1. Co-Pt-Cu compound Co2Pt3Cu2 (R3m): PET-OMat-S (machine-learned potential) lowest zone-center optical phonon frequency (negative if imaginary) 38.62 cm^-1
2. Zr2CdN (Cmcm): DFT-PBEsol lowest zone-center optical phonon frequency (negative if imaginary) 64.06 cm^-1
3. Fe-Co-Ni compound Fe6CoNi5 (P2/m): EAM (force field) lowest zone-center optical phonon frequency (negative if imaginary) 82.70 cm^-1
4. calcium indium aluminum fluoride CaInAlF6 (P312): DFT-PBEsol lowest zone-center optical phonon frequency (negative if imaginary) 48.05 cm^-1
5. niobium selenide Nb5Se2 (I4/mmm): GFN1-xTB (tight binding) (remark: doubtful: it relaxed to a cell whose proportions differ from the given one's by over 8%) lowest zone-center optical phonon frequency (negative if imaginary) 52.33 cm^-1
6. Zr2Hf4TaMoGe4 (I4mm): DFT (r2SCAN) lowest zone-center optical phonon frequency (negative if imaginary) 38.66 cm^-1
7. ordered GaSe0.5S0.5 (R3m): rev-vdW-DF2 lowest zone-center optical phonon frequency (negative if imaginary) 63.16 cm^-1
8. LuBiO4 (P21/c): r²SCAN+D3(BJ) lowest zone-center optical phonon frequency (negative if imaginary) 54.25 cm^-1
9. NbZn2Sn (P4/mmm): DFT-PBEsol lowest zone-center optical phonon frequency (negative if imaginary) 120.4 cm^-1
10. C10H4Br2N4S4 (P21/c), at p = 1 GPa: r²SCAN+D3(BJ) lowest zone-center optical phonon frequency (negative if imaginary) 35.58 cm^-1
11. Ta2CrOs (P4/mmm): hybrid DFT (HSE06) lowest zone-center optical phonon frequency (negative if imaginary) 107.3 cm^-1
12. Ba-Sr-Li-Zn compound Ba2Sr2LiZn (Amm2): PET-OMat-S (machine-learned potential) lowest zone-center optical phonon frequency (negative if imaginary) 41.94 cm^-1
13. sodium rhenium oxide Na3ReO4 (Imm2): MACE-MPA-0+D3(BJ) (machine-learned potential) lowest zone-center optical phonon frequency (negative if imaginary) -91.85 cm^-1
14. RbLiHgTe2 (I-4m2): DFT-PBEsol lowest zone-center optical phonon frequency (negative if imaginary) 45.62 cm^-1
15. Ca2MgRh2 (Immm): DFT (r2SCAN) lowest zone-center optical phonon frequency (negative if imaginary) 76.77 cm^-1
16. ordered Sn0.375Ge0.25Si0.375 (P3m1): MACE-MPA-0 (machine-learned potential) lowest zone-center optical phonon frequency (negative if imaginary) 43.09 cm^-1
17. KBiSTe (R3m): DFT (r2SCAN) lowest zone-center optical phonon frequency (negative if imaginary) 59.48 cm^-1
18. ordered Sb0.5P3.5GaAl2 (Imm2): PET-OMAD-S (machine-learned potential) lowest zone-center optical phonon frequency (negative if imaginary) -35.46 cm^-1
19. NaBeAs (P63/mmc), +2% biaxial strain in the (10-10) plane, other dimensions held: DFT-PBEsol lowest zone-center optical phonon frequency (negative if imaginary) 60.35 cm^-1
20. indium gallium aluminum arsenide In2Ga4AlAs7 (R3m): PET-OMAD-S (machine-learned potential) lowest zone-center optical phonon frequency (negative if imaginary) 27.14 cm^-1
21. Mg4MnSe4Te (I-4): DFT-PBEsol lowest zone-center optical phonon frequency (negative if imaginary) 68.08 cm^-1
22. tin sulfide Sn6S5 (C2/m): PET-OMat-S (machine-learned potential) lowest zone-center optical phonon frequency (negative if imaginary) -73.66 cm^-1
23. Li3SbSSe3 (R3m): DFT (r2SCAN) lowest zone-center optical phonon frequency (negative if imaginary) 59.20 cm^-1
24. calcium gallium germanide Ca4Ga3Ge (Pmm2): SevenNet-0 (machine-learned potential) lowest zone-center optical phonon frequency (negative if imaginary) 49.25 cm^-1
25. FePd6Pt (P4/mmm): PET-OMat-S (machine-learned potential) lowest zone-center optical phonon frequency (negative if imaginary) 92.75 cm^-1
26. molybdenum cobalt boride MoCo3B2 (P6/mmm): HSE12s lowest zone-center optical phonon frequency (negative if imaginary) 88.24 cm^-1
27. Nb5CrN6 (C2/m): SevenNet-0 (machine-learned potential) (remark: not the ground state) lowest zone-center optical phonon frequency (negative if imaginary) -119.0 cm^-1
28. PbFI, sheet, +2% uniaxial strain in its plane, at right angles to a shortest lattice vector: SevenNet-0 (machine-learned potential) lowest zone-center optical phonon frequency (negative if imaginary) 29.05 cm^-1
29. CdHg4S2Se3 (Imm2): Stillinger-Weber (force field) lowest zone-center optical phonon frequency (negative if imaginary) 39.91 cm^-1
30. Ta-Cu compound TaCu (P21/m): PET-OMat-S (machine-learned potential) lowest zone-center optical phonon frequency (negative if imaginary) 80.47 cm^-1
31. Li2CsAsI6 (R-3): DFT-PBEsol lowest zone-center optical phonon frequency (negative if imaginary) 30.52 cm^-1
32. ytterbium gallium phosphide YbGa2P2 (P-3m1): MACE-MPA-0 (machine-learned potential) lowest zone-center optical phonon frequency (negative if imaginary) 95.10 cm^-1